Calculated properties

Compound	Symmetry	Case	Method	d_min(O-B) [Å]	d_min(O-Zr) [Å]	d(O–nearest ideal B site) [Å]	Oxygen hopping distance [Å]
B2 Zr1	P6/mmm	interstitial O (Oᵢ) diffusion, at the highest-energy saddle point for 3D diffusion, O coordinated by 2 B and 3 Zr	r2SCAN	1.88	1.97	1.78	0.98